With HSE06, we obtain for a near-interface V_P at the Al2O3/InP(001) interface, In-terminated (1.9 Å into the InP from interface 2, the lower cation-terminated (001) face of InP against Al2O3, at a site bonded to 4 In) (remark: one site in one model; one charge is only metastable; this method missed its lab check; includes rebonding) a defect transition level above the valence band of InP for charge -3 → -2, without lattice relaxation after the transition of 1.36 eV, an E_rel (q: -3 → -2, after the vertical transition) of 0.40 eV and a configuration coordinate displacement ΔQ for the -2/-3 transition of 6.4 amu^½ Å.